r²SCAN gives Hf5Rh4Cu [P4/mmm] an a-axis lattice constant of 3.284 Å and a c of 15.86 Å.

r²SCAN gives YRuPdSi2 [I-4m2] an a-axis lattice constant of 4.058 Å and a c of 10.04 Å.

HSE gives Ge replacing N in Hf2N2Se [P6_3/mmc] (sublattice concentration 1/16) an a-axis lattice constant of 3.676 Å, a c of 13.20 Å, a mean dopant–neighbour distance over the 4 closest atoms of 2.509 Å and a relative variation of the volume per atom of 3.599 %.

r²SCAN gives Se substituting for B in Nb3B2 [P4/mbm] (1 in 12) an a-axis lattice constant of 6.259 Å, a c of 3.330 Å, a mean dopant–nearest-neighbour distance of 2.222 Å and a relative variation of the volume per atom of 2.752 %.